Calculations on the (013) surface of TaZnAl (space group Amm2) with DFT (r2SCAN) yield a surface energy γ of 2.17 J/m².

Calculations on Zr2MoN2 (space group P4/nmm) with DFT (r2SCAN) yield an elastic shear modulus of 154 GPa and an elastic modulus (E) of 387 GPa.

Calculations on BaGaBi₂ (space group Cccm) with HSE06 with spin-orbit coupling yield a theoretical energy band gap of 0.00 eV.

Calculations on Zn₃Al₂₄O₄₀ (space group Cm) with DFT (r2SCAN) (remark: the magnetic order is undecided) yield a net magnetization of 0.03 μ_B/atom.